PBEsol run on Pd2NiPtGe4 (Pm), -1.6% biaxial strain in the (001) plane finished: average volume per atom = 15.1 Å³ per atom